DFT results

Pb2Ti3O8 in C2/m, monoclinic was studied in r2SCAN+U, where its formation energy equals -2.71 eV atom⁻¹.
Within r2SCAN+rVV10, AgCdInS3 in Cm, monoclinic is found to have a cell volume per atom of 24.5 A^3/atom.
Mn2FeAl in Imm2, orthorhombic was studied in DFT-r2SCAN, where its cell volume per atom equals 12.9 A^3/atom.
ordered Ga0.75Al0.25N in Pmn21, orthorhombic was studied in derived from r2SCAN and from the RPA on formation and cohesion (on r2SCAN's orbitals), where its ΔE_f(RPA) − ΔE_f(DFT) equals 0.02 eV atom⁻¹.